compound & case & theory & remark & thermochemical onset at 0 K [eV] \\
\hline
gas-phase ion-pair formation e⁻ + 1-C4F8 → CF2CFCF2⁺ + CF3⁻ + e⁻ & parent molecule: octafluoro-1-butene & B2GP-PLYP-D3(BJ)//ωB97X-D3(BJ) & not checked against measurements & 9.72 \\
gas-phase ion-pair process e⁻ + Rh(CO)(NO) → Rh(CO)⁺ + NO⁻ + e⁻ & - & B2GP-PLYP-D3(BJ)//ωB97X-D3(BJ) & not checked against measurements & 10.70 \\
gas-phase electron-impact dissociative ionization Sn(allyl) + e⁻ → allyl⁺ + Sn + 2e⁻ & - & r2SCAN-D4//ωB97X-D3(BJ) & not checked against measurements; an atom's spin-orbit lowering may be too small & 10.31 \\
the gas-phase dissociative electron attachment e⁻ + InCl2(OSiH3) → InCl(OSiH3)⁻ + Cl & - & B2GP-PLYP-D3(BJ)//ωB97X-D3(BJ) & not checked against measurements & 0.30 \\
gas-phase dissociative electron attachment e⁻ + TeHMe → TeMe + H⁻ & - & ωB97M-V//ωB97X-D3(BJ) & not checked against measurements & 1.89 \\
gas-phase dissociative ionization e⁻ + Mg(NH2)(NEt2) → Mg(NH2) + NEt2⁺ (rearranged) + 2 e⁻ & - & PBE0-D3(BJ)//ωB97X-D3(BJ) & not checked against measurements & 8.01 \\
the gas-phase dissociative ionization e⁻ + SiH(OH)2 → SiH(OH) + OH⁺ + 2 e⁻ & - & CCSD(T)//ωB97X-D3(BJ) & not checked against measurements & 16.85 \\
the gas-phase dissociative electron attachment e⁻ + SnH2Ph → SnHPh⁻ + H & - & ωB97M-V//ωB97X-D3(BJ) & not checked against measurements & 0.73 \\
dissociative electron attachment to gas-phase GeHBr yielding H⁻ and GeBr & - & CCSD(T)//ωB97X-D3(BJ) & not checked against measurements & 2.05 \\
fragmentation of gaseous Rh(OH) into Rh⁻ and OH upon electron attachment & - & B2GP-PLYP-D3(BJ)//ωB97X-D3(BJ) & not checked against measurements; an atom's spin-orbit lowering may be too small & 1.98 \\
gas-phase dissociative ionization e⁻ + Hf(NMe2)(OEt) → Hf(NMe2) + OEt⁺ (rearranged) + 2 e⁻ & - & ωB97M-V//ωB97X-D3(BJ) & not checked against measurements & 11.36 \\
gas-phase electron-impact dissociative ionization WI$_3$ + e⁻ → I⁺ + WI$_2$ + 2e⁻ & - & r2SCAN-D4//ωB97X-D3(BJ) & not checked against measurements; includes a large, rough spin-orbit shift & 13.50 \\
dissociative electron capture by gaseous GeH$_2$ to give GeH⁻ and atomic hydrogen & - & B2GP-PLYP-D3(BJ)//ωB97X-D3(BJ) & not checked against measurements & 1.76 \\
gas-phase dissociative electron attachment e⁻ + Ta(NtBu)(OH)3 → Ta(NtBu)(OH)2⁻ + OH & - & ωB97M-V//ωB97X-D3(BJ) & not checked against measurements & 4.51 \\
gas-phase DI process e⁻ + W(OH)₄ → 2e⁻ + W(OH)₃⁺ + OH & - & CCSD(T)//ωB97X-D3(BJ) & not checked against measurements & 10.72 \\
gas-phase dissociative ionization e⁻ + SiF(NMe2) → Si(NMe2) + F⁺ + 2 e⁻ & - & PBE0-D3(BJ)//ωB97X-D3(BJ) & not checked against measurements & 23.54 \\